Within DFT (r2SCAN), the (110) surface of FeCr2Se4 (C2/m) (ending in half a plane of Fe over Se, from the bulk band edges) is found to have an ionization potential (IP) of 5.49 eV. Mn at infinite dilution in La-Ru-Al compound La5Ru3Al2 (I2_13) was studied in DFT (r2SCAN) (remark: it replaces Al; with a chemical potential of -1.09 eV for the replaced atom), where its solution energy relative to the elemental solute equals 0.09 eV. Within r2SCAN+rVV10, BiCmI6 (C2) is found to have an E_exfol of 11.1 meV/Å², an E_exf per atom of 69 meV per atom and an exfoliation energy relative to a lower-energy bulk stacking of 11.4 meV/Å². The (001) surface plane of BaCuSi2P3 (P2_1/m) (Ba-terminated, with 2 P beneath, from the bulk band edges) was studied in DFT (r2SCAN), where its ionization potential (IP) equals 2.02 eV.